| Crystal | Space group | Method | Remark | Result |
|---|---|---|---|---|
| Ca₂YWO₆ | P2₁/c, no. 14 | r2SCAN+U | - | mean electron effective mass 1.20 m_e |
| SnAs₄Te₇ | P3̄m1, no. 164 | r2SCAN+rVV10 | - | formation energy -0.03 eV/atom |
| TiTa₂NbC₄ | P2/m, no. 10 | r2SCAN | - | colour CIELAB (L*) 67; colour CIELAB (a*) 8; colour CIELAB (b*) 7; colour CIELAB (C*) 10 |
| Ag₂SiS₃ | C2/c, no. 15 | r2SCAN shifted to the HSE06 gap | - | calculated onset above band gap 0.16 eV; onset of direct absorption at 10 per μm 3.53 eV; direct absorption at 589 nm 0.43 per μm; efficiency of an ideal solar cell 0.5 μm thick by direct absorption 15.8 % |
| C11H11ClN5O7Re | P-1 | r2SCAN+rVV10 | - | formation energy -0.22 eV/atom |
| SrLa₃Au₄ | P4/mmm, no. 123 | r2SCAN | - | mean Bader charge (Sr) 1.35 e; mean Bader charge (La) 1.50 e; mean Bader charge (Au) -1.46 e |
| ordered W₀.₅Mo₀.₅O₃ | Amm2, no. 38 | r2SCAN | - | bulk over shear modulus 2.18; longitudinal sound speed 6.15 km/s; transverse sound speed 3.28 km/s; mean sound speed 3.67 km/s; Debye temperature 452 K; minimum lattice thermal conductivity 1.2 W/(m K) |
| MnCrSe₄ | P2/m, no. 10 | r2SCAN+rVV10 | - | bulk modulus 45 GPa |
| CuNiTe₂ | P4̄m2, no. 115 | r2SCAN+rVV10 | - | wavelength (dip in reflectance) 510 nm; reflectance (dip in reflectance) 31 % |
| Ba₂Pd(OH)₆ | P2₁/c, no. 14 | r2SCAN | - | field gradient Vzz (Ba) -6.96 ×10²¹ V/m²; field gradient's asymmetry (Ba) 0.43; quadrupole coupling size (Ba) 39.7 MHz; highest NQR line (Ba) 20.5 MHz |
| CaSnBi | Cmcm, no. 63 | r2SCAN+rVV10 | - | electrons per atom (filled shells, Sn 5s) 1.7; band centre from the Fermi level (filled shells, Sn 5s) -6.84 eV; electrons per atom (filled shells, Sn 5p) 2.8; band centre from the Fermi level (filled shells, Sn 5p) -2.37 eV; electrons per atom (filled shells, Bi 6s) 1.9; band centre from the Fermi level (filled shells, Bi 6s) -10.91 eV |
| TlSmMo2O8 | Pbcn | HSE06 | 4f levels left out | calculated band gap 4.32 eV |
| MnMoF₆ | P1̄, no. 2 | r2SCAN+U | - | field gradient Vzz (Mn) -3.19 ×10²¹ V/m²; field gradient's asymmetry (Mn) 0.24; quadrupole coupling size (Mn) 25.4 MHz; highest NQR line (Mn) 7.54 MHz; field gradient Vzz (Mo) -16.0 ×10²¹ V/m²; field gradient's asymmetry (Mo) 0.01 |
| ordered Ba₀.₅Ca₀.₅InCl₃ | R3, no. 146 | r2SCAN+rVV10 | - | mean Bader basin volume (Ba) 28.0 Å³; mean Bader basin volume (Ca) 13.5 Å³; mean Bader basin volume (In) 32.7 Å³; mean Bader basin volume (Cl) 33.4 Å³ |
| Pd₂AuGa | Fmmm, no. 69 | r2SCAN | - | resistivity times mean free path along worst axis 48.8 ×10⁻¹⁶ Ω m² |
| TlCdPuCl6 | P-31c | r2SCAN+rVV10 | - | site moments (Pu) 4.71 μB |